{"compound": "calcium silver selenide (CaAg2Se2)", "space_group": "P-3m1, #164", "method": "SCAN+rVV10", "CBM effective mass [m_0]": 0.13}
{"compound": "ordered Mn2FeSi1.5Ge1.5", "space_group": "Imm2, #44", "method": "SevenNet-0 (machine-learned potential)", "modulus of rigidity (Hill average) [GPa]": 43.94, "isotropic Young's modulus in the Voigt–Reuss–Hill (VRH) scheme [GPa]": 121.5, "ω_max(Γ) of the simulation cell [cm-1]": 400.9, "formation energy referenced to the Cmmm phases of Mn2FeGe3 and Mn2FeSi3 [meV/atom]": 2.022, "polycrystalline Poisson's ratio ν (Hill average)": 0.382, "polycrystalline P-wave velocity [km s⁻¹]": 6.138}
{"compound": "potassium tin hafnium selenide (K2SnHfSe4)", "space_group": "P2/m, #10", "system": "+1.12% shear strain between [100] and [010]", "method": "SOGGA", "lowest q = 0 optical phonon frequency ν_opt (minus sign if imaginary) [cm-1]": 55.06}
{"compound": "GeSi3", "space_group": "P2/m", "system": "-0.5% biaxial strain in the (010) plane", "method": "GFN1-xTB (tight binding)", "lowest q = 0 optical phonon frequency ν_opt (minus sign if imaginary) [cm-1]": 66.68}
{"compound": "NaLaVO4", "space_group": "P4/nmm", "system": "-1.5% uniaxial strain along [001]", "method": "SevenNet-0 (machine-learned potential)", "remark": "not the ground state", "strain energy per atom [meV/atom]": 0.614, "uniaxial stress (+ tensile, − compressive) [GPa]": -0.950}
{"compound": "calcium platinum silicide (Ca2Pt3Si)", "space_group": "R-3m, #166", "method": "PET-MAD-S 1.6 (machine-learned potential)", "single-crystal elastic constant C44 [GPa]": 42.01, "polycrystalline Poisson's ratio ν (Hill average)": 0.277, "polycrystalline P-wave velocity [km s⁻¹]": 4.382, "speed of sound (shear waves, polycrystal) [km s⁻¹]": 2.432, "θD^el [K]": 308.1}
{"compound": "LiSnF3", "space_group": "R3m", "method": "DFT-LDA", "theoretical energy gap [eV]": 3.47}
{"compound": "Sr3Ag2Mg2P4", "space_group": "P-3m1", "system": "+2% biaxial strain in the (10-10) plane, other dimensions held", "method": "HSE", "theoretical min. direct gap [eV]": 1.059, "strain energy per atom [meV/atom]": 7.615, "average of the two in-plane principal stresses (tension taken as positive) [GPa]": 2.491}
{"compound": "Mg2Cd2HgSeTe4", "space_group": "Cm", "system": "-3% biaxial strain in the (010) plane", "method": "GGA-PBEsol", "lowest q = 0 optical phonon frequency ν_opt (minus sign if imaginary) [cm-1]": 19.57}
{"compound": "Cd3Zn3Te5Se", "space_group": "Cm, #8", "method": "SCAN0", "theoretical energy gap [eV]": 2.10}
{"compound": "HfSiC2", "space_group": "P63mc", "method": "GGA-PBEsol", "K0 [GPa]": 174}
{"compound": "V3Zn6Al2Ga", "space_group": "C2/m", "system": "at 6 GPa", "method": "HISS", "D(E) averaged from about 0.4 eV below to about 0.4 eV above EF [states/eV per atom]": 0.202}
{"compound": "Sr2AuP", "space_group": "R-3m", "method": "PET-OMat-S (machine-learned potential)", "single-crystal elastic constant C44 [GPa]": 24.02, "polycrystalline Poisson's ratio ν (Hill average)": 0.232, "polycrystalline P-wave velocity [km s⁻¹]": 3.265, "speed of sound (shear waves, polycrystal) [km s⁻¹]": 1.928, "θD^el [K]": 200.3}
{"compound": "indium arsenate", "space_group": "I41/a, #88", "method": "r²SCAN", "E_f [eV per atom]": -1.58, "measured": "InAsO4 (phase not stated): formation enthalpy = -233.8 kcal/mol (298 K)"}
{"compound": "BaHfSbP", "space_group": "Cm", "method": "GGA-PBEsol", "K0 [GPa]": 62}
{"compound": "ordered Ba0.75Sr0.25O", "space_group": "Cmmm, #65", "method": "DD-RSH-CAM", "theoretical min. direct gap [eV]": 4.586}
{"compound": "ordered Mg0.5Zn0.5Te", "space_group": "I-42d, #122", "system": "+0.5% biaxial strain in the (110) plane", "method": "mBJ", "theoretical min. direct gap [eV]": 2.835}
{"compound": "Nb3HfCN3", "space_group": "P4mm, #99", "method": "MS1", "volume [Å3/atom]": 11.0}
{"compound": "Sb2OSeS", "space_group": "P1, #1", "method": "GGA-PBEsol", "remark": "without LO-TO splitting", "ω_max(Γ) [cm-1]": 592}
{"compound": "MoFe8 intermetallic", "space_group": "I4/mmm, #139", "method": "GGA-PBEsol", "remark": "doubtful", "E_f [eV per atom]": 0.03}
{"compound": "CdCoOS", "space_group": "P4/nmm, #129", "method": "HSE", "remark": "doubtful: the run may have ended in a false, metastable or unconverged electronic or spin state", "lowest q = 0 optical phonon frequency ν_opt (minus sign if imaginary) [cm-1]": -870.4}
{"compound": "rocksalt zinc oxide", "space_group": "Fm-3m, #225", "system": "+1% uniaxial strain along [001]", "method": "GGA-PBEsol", "strain energy per atom [meV/atom]": 0.390, "uniaxial stress (+ tensile, − compressive) [GPa]": 1.381}
{"compound": "In3AsS2Se4", "space_group": "Cm, #8", "method": "DFT-LDA", "E_f [eV per atom]": -0.47}
{"compound": "HfSTe", "space_group": "C2/m, #12", "method": "rVV10", "volume [Å3/atom]": 28.3}
{"compound": "manganese platinum oxide (MnPtO4)", "space_group": "I41md, #109", "method": "r²SCAN", "remark": "not the ground state", "lowest q = 0 optical phonon frequency ν_opt (minus sign if imaginary) [cm-1]": -122.6}
{"compound": "Sc2IrZn intermetallic", "space_group": "Fm-3m, #225", "method": "PBEsol+SOC", "D(E) averaged from about 0.2 eV below to about 0.2 eV above EF [states/eV per atom]": 0.568}
{"compound": "TaNb3Mo3Al", "space_group": "R3", "method": "GGA-PBEsol", "ρ(300 K) [micro-ohm cm]": 44.9}
{"compound": "BaAgZn2Ga intermetallic", "space_group": "Imm2, #44", "system": "at 4 GPa", "method": "r2SCAN+SOC", "volume [Å3/atom]": 21.2}
{"compound": "NaSc2BiO6", "space_group": "R3", "system": "at 8 GPa", "method": "GGA-PBEsol", "static dielectric constant": 13.7}
{"compound": "GaAl2BAs4", "space_group": "Pm", "method": "r²SCAN", "E_f [eV per atom]": -0.34}
{"compound": "K2NaBi intermetallic", "space_group": "F-43m, #216", "method": "r²SCAN", "CBM effective mass [m_0]": 0.08}
{"compound": "V4MgC2Sb", "space_group": "P-6m2, #187", "method": "GGA-PBEsol", "lowest q = 0 optical phonon frequency ν_opt (minus sign if imaginary) [cm-1]": 80.65, "basal-plane resistivity due to electron-phonon scattering at room temperature [micro-ohm cm]": 76.05, "ρc (phonon-limited, 300 K) [micro-ohm cm]": 81.14, "electron-phonon coupling parameter": 0.742, "conduction-electron mean free path at room temperature [nm]": 2.449}